With r2SCAN+rVV10, we obtain for atomic O adsorbed on bare Ru(0001) (coverage 0.99 per nm²) an adsorbate net charge from Bader analysis of -0.91 e, a work function change upon adsorption of 0.04 eV and an absolute Hirshfeld spin moment of the adsorbate of 0.00 Bohr magnetons.